[DFT (r2SCAN)] Ti5N2 in C2/c, (301) surface, ending in Ti over Ti3N2: azimuthally averaged tensile surface stress = 1.1 N/m
[hybrid DFT (HSE06)] rutile GeO2 in P42/mnm, F on O's site next to a vacancy of O: defect magnetic moment μ in the q = +3 state = 0 Bohr magnetons, defect magnetic moment μ in the q = +1 state = 0 Bohr magnetons, defect magnetic moment μ in the q = 0 state = 1 Bohr magnetons
[r²SCAN with HSE06 band edges] InMg2AgS4 in I-42m, nitrogen at the sulfur position, under the most favorable growth conditions for the defect: ΔH_f (E_F = E_VBM + E_g/2) = 3.41 eV
[DFT (r2SCAN)] (010)-oriented GaZnON surface in Pmc2_1, O termination above Ga: filled surface-state level above E_v = 0.16 eV, azimuthally averaged tensile surface stress = -1.6 N/m
[r²SCAN with HSE06 band edges] rutile HfO2 in P42/mnm, O vacancy (remark: further charges may be stable): ZPL energy for hole capture by the +1 charge state = 3.21 eV, relaxation energy E_rel (hole capture, initial charge +1) = 1.08 eV, average phonon energy for hole capture in charge state +1 = 51 meV, HR factor S, lower limit (h⁺ capture, charge state +1) = 21.2, classical barrier for nonradiative hole capture in charge state +1 = 1.05 eV, emission peak energy for radiative hole capture in charge state +1 = 2.13 eV
[r²SCAN+rVV10 with HSE06 band edges] beta-arsenic telluride in R-3m, tellurium monovacancy, Wyckoff site 6c, atomic coordinates 0, 0, 0.22 (remark: further charges may be stable): trap level E_t − E_v (2+/0) = 0.29 eV, trap depth E_c − E_t (2+/0) = 0.23 eV
[DFT (r2SCAN)] (010)-oriented Zn2Au3Ag surface in Cmmm, Au termination above Zn: WF = 4.9 eV
[r²SCAN+rVV10] Pd2BiTe2 in P6_3/mmc: exfoliation energy per unit area = 37.6 meV/Å², E_exfoliation = 114 meV atom⁻¹, monolayer DOS at E_F = 0.49 per eV per atom, Φ_monolayer = 5.07 eV, layer height h from lowest to highest nucleus = 5.25 Å
[DFT (r2SCAN)] (101)-oriented LiRbO surface in Pnma, 2 Rb termination above O, from the bulk band edges: ionization potential = 2.6 eV
[r²SCAN+rVV10] (101)-oriented Bi2Sc2BaS surface in P4/mmm, a half layer of ScS termination above Bi: azimuthally averaged tensile surface stress = 1.3 N/m
[DFT (r2SCAN)] 3C-silicon carbide, nitrogen hopping between interstitial positions, charge state 0, unpaired electrons: 1 (remark: this method missed its lab check): activation energy for 3D migration = 2.18 eV
[r²SCAN+rVV10] CuSbTe in C2/m: theoretical energy band gap = 0.0 eV